(0001) face of low quartz (α-SiO2), terminated by geminal silanols at 9.7 per nm², surface O atom (bonded to Si; accepting an H bond from N, accepting an H bond from O; 0.1 Å below the adsorbate-free surface's top heavy atom) beside reacted Sn(NMe2)4 (turned into C8H26N4Sn (with H2 from the slab, on O)), adsorption density 0.70 nm⁻²; HSE06 ΔSCF on r2SCAN+rVV10 geometries (remark: its lab check passed, but had no case like this; other products may be lower); O 1s binding energy (referenced to the vacuum level of the adsorbate-free surface, calibrated to one measured line): 535.54 eV; O 1s BE shift from the substrate signal: -2.44 eV
CH on the Al-terminated (110) surface of Al3Ta; rev-vdW-DF2; Bader charge on the adsorbate (net): -1.83 e; ΔΦ upon adsorption (1 adsorbate per 1.4 nm²): 0.06 eV; highest harmonic vibrational frequency of the adsorbate: 3049 1/cm
3C-SiC in F-43m, Ca on Si's site, charge -1, 1 unpaired electron, no free-carrier scattering, 1e20 defects/cm³, 300 K, relaxation-time approximation; r2SCAN + T-matrix and Boltzmann transport (remark: this method missed its lab check on dopants that give free carriers; the defect's scattering is probably a little low; leaves out scattering by the defect's spin or reorientation; may not be converged in the phonon mesh); frequency below which phonons contribute 50% of κL: 2.1 THz; phonon mean free path Λ corresponding to a normalized cumulative thermal conductivity of 50%: 2400 nm
pristine RuAl (110) facet, surface Ru atom (bonded to 6 Al and 4 Ru, and to C of the adsorbate; 0.1 Å above the adsorbate-free surface's top heavy atom) beside reacted GaMe3 (split into CH3Ga (on Ru), CH3 (on Ru) and CH3 (on Al and Ru)), adsorption density 1.00 nm⁻²; PBEsol ΔSCF on r2SCAN+rVV10 geometries (remark: its lab check passed, but had no case like this; other products may be lower); Ru 3d5/2 BE shift from the substrate signal: 0.12 eV
O2 adsorbed on monolayer MoS2 (freestanding), associative (non-dissociative) adsorption at 0.72 nm⁻²; ωB97M-V//r2SCAN+rVV10 (remark: not checked against measurements); adsorption energy, negative when adsorption is favourable: -0.11 eV
decomposition of adsorbed SiBr3N(CH3)2 to adsorbed SiBr2N(CH3)2 and adsorbed Br on silicon-terminated TiSi(210) (indexed with b < c < a); optB88-vdW//rev-vdW-DF2 (remark: not checked against measurements); ΔE_rxn (species adsorbed separately): -1.64 eV
O interstitial in amorphous In2O3, at a site where it rests at charge 0 as a peroxide ion, with O bonded to In at 2.16 Å, In at 2.22 Å, and O bonded to In at 2.11 Å, In at 2.33 Å, In at 2.53 Å, Fermi level at the conduction band minimum, against ½O2; r²SCAN (remark: a learned potential made the glass; not checked against measurements, and a related check on crystals missed; a single hole may be bound too weakly; one site in one model); defect formation energy, q = -1: 0.54 eV
reaction of H2O2 with SiH(GeH3)2(SiH3) in water to give H2O and SiH(GeH3)(SiH3)(OGeH3), 1 molar in pure water, molecules treated as undissociated, explicit solvent omitted; ωB97M-V/C-PCM//B3LYP-D4 (remark: checked against only a few measurements); ΔG at 25 °C: -403.2 kJ mol⁻¹
TiO2 (anatase, 16 f.u. cell, 1 Zr in place of Ti), stress-free, space group P-4m2, the ideal anatase cell's axes a ≤ b, single domain at 0 K and fixed strain; r2SCAN+rVV10 with PBEsol's Born charges and ε∞ (remark: this method missed its lab check); orientationally averaged static dielectric constant: 51.3; static dielectric constant along a: 63.7; total (electronic + ionic) dielectric constant along b: 63.7; static k value in the c direction: 26.7
substitutional Ga impurity at a lattice site 2.3 Å beneath the (111) surface of Pd; r2SCAN+rVV10 on rescaled rev-vdW-DF2 geometries (remark: the same calculation in rev-vdW-DF2 missed its lab check on pure metals); Ga-on-Pd defect formation energy E_f (chemical potentials: gas-phase GaH3 − 3/2 H2 for Ga, elemental solid for Pd): -3.86 eV; impurity segregation energy, E(this site) − E(same site type 4.5 Å deep): -0.10 eV
wolfram in Im-3m, unsupported (110) film with a thickness of 0.22 nm, made, 1 ML, T = 300 K, I ∥ [1-1-1]; PBEsol + non-self-consistent spin-orbit coupling on rescaled r2SCAN geometries (remark: not checked against measurements); ballistic electrical conductance per unit transverse length: 8.34 G₀/nm; ballistic conductance per unit area: 2.90 ×10¹⁵ S/m²; area-normalized ballistic conductance relative to bulk: 3.33; conductivity relative to bulk at the same constant relaxation time: 2.59
osmium vacancy defect at the (111)-oriented surface of CsCl-type OsSi terminated by silicon atoms, bulk-terminated, minimum-surface-energy termination; r²SCAN (remark: not checked against measurements; a lower path may exist; uses lower magnetic states in which it wasn't relaxed; this ideal face wouldn't be stable in equilibrium); Vineyard pre-exponential factor: 130 THz; TS imaginary frequency (magnitude): 2.3 THz
wurtzite ZnO (10-10) slab model (space group P63mc, 6 cation layers, no substrate), 2×1 cell, with 1 × (3 O replaced by 2 N) on each face per 34 Å² cell; r2SCAN+rVV10 (remark: not checked against measurements); mid-film polar off-centering as a proportion of bulk, measured along the bulk off-centering direction: 99 %; magnitude of the in-plane relative cation–anion displacement in the middle of the slab: 0.619 Å; absolute out-of-plane polar displacement of the cations with respect to the anions at mid-film: 0.000 Å
amorphous InGaZnO4, O atom (bonded to 2 In and 2 Zn; 3.66 Å from the defect) at interstitial H (charge +1; as a hydroxyl; nearest metals Zn at 2.3 Å, Zn at 2.3 Å, Zn at 2.6 Å, Zn at 2.6 Å and In at 2.8 Å); r²SCAN (remark: such values missed their lab check; a learned potential made the glass); ¹⁷O quadrupolar coupling constant C_Q: 2.12 MHz; asymmetry parameter of the nuclear quadrupole interaction: 0.45
hydroxyl-covered α-Al2O3(0001) surface bearing 15.3 bridging OH groups nm⁻², reaction O-SiMe3* + NH3 → O-H* + SiMe3(NH2) (inhibitor's displacement; following O-H* + SiMe3(NMe2) → O-SiMe3* + HNMe2; the grafted Si is bonded to one O of the surface), lateral cell area of 1.37 nm²; HSE06-D3(BJ)//r2SCAN+rVV10 (remark: not checked against measurements); adsorption energy before reaction (negative if bound): -0.49 eV; energy of reaction between isolated reactants and isolated products: 0.66 eV; E_rxn with the gaseous product still adsorbed, relative to the separated reactants: -0.18 eV; energy required to desorb the gaseous product: 0.83 eV
Ti adatom defect in free-standing monolayer SnO; HSE (remark: the same atoms are lower as another defect; such sites, shapes and spins missed their lab check); total spin moment, charge state +2: 2 μB; minimum Ti–O distance for defect charge +2: 1.80 Å; h_Ti above the outer atomic plane (q = +2): 0.25 Å; Bader charge of the Ti atom in charge state +2: 1.74 e; total spin moment, charge state +1: 1 μB; minimum Ti–O distance for defect charge +1: 1.82 Å